Computed values

[PBE] Rb2MnSe2 (space group Ibam), applied [010]–[100] shear of +1.8%: largest local magnetic moment (spin contribution) = 4.136 μ_B, strain energy E_s = 0.261 meV atom⁻¹, stress in shear = 0.128 GPa